Simulation summary

Crystal	Symmetry	System	Method	Surface energy [J/m2]
KRbAu2	Fm-3m	(110) surface, 5.8 Å film	PBE+D3	0.40